{"formula": "AlB2-type NbB2", "sg": "P6/mmm", "xc": "DFT-PBE", "mean atomic volume [A^3/atom]": 9}
{"formula": "rock-salt ScAs", "xc": "PET-OMAD-S (machine-learned potential)", "remark": "without LO-TO splitting", "maximum zone-center phonon frequency (no LO-TO splitting) [cm⁻¹]": 235}
{"formula": "tetragonal Na2HgO2", "sg": "I4/mmm", "case": "-3% isotropic strain within the (001) plane", "xc": "PBE+D3", "CBM effective mass [m_0]": 0.52}
{"formula": "tetragonal Ta2Co", "sg": "I4/mcm", "xc": "PET-OMAD-S (machine-learned potential)", "remark": "without LO-TO splitting", "maximum zone-center phonon frequency (no LO-TO splitting) [cm⁻¹]": 289}
{"formula": "cubic GaIn2", "sg": "Fm-3m", "case": "constrained to the PtIn2 lattice", "xc": "DFT-PBE", "remark": "doubtful", "avg. Fermi velocity v_F [10⁵ m/s]": 12.40}
{"formula": "B11 TiAu", "xc": "DFT-PBEsol", "formation energy per atom [eV/atom]": -0.5}
{"formula": "cubic AgCuPt", "sg": "F-43m", "xc": "DFT-r2SCAN", "remark": "doubtful", "avg. Fermi velocity v_F [10⁵ m/s]": 4.350}
{"formula": "hexagonal TaVN2", "sg": "P-6m2", "xc": "DFT-PBEsol", "density of states within about 0.2 eV of the Fermi energy [states/eV per atom]": 0.310, "avg. Fermi velocity v_F [10⁵ m/s]": 3.059, "Hill shear modulus [GPa]": 209.3, "E_Hill [GPa]": 522.9, "C11 [GPa]": 628.6, "C12 [GPa]": 201.8}